Computed values

trigonal Sn₃TiSSe₇ (space group P3m1, #156), at 3 GPa by DFT-LDA → average volume per atom 22 Å3/atom
monoclinic CuAg₂FrSe₂ (space group C2/m, #12) by HSE → average volume per atom 35 Å3/atom
Co3Cu3Al2 (space group Amm2), +1.5% biaxial strain in the (001) plane by EAM (force field) → average volume per atom 13 Å3/atom
monoclinic Cu₂Ag₂Pt₃ (space group C2/m, #12) by PET-OMat-S (machine-learned potential) → average volume per atom 15 Å3/atom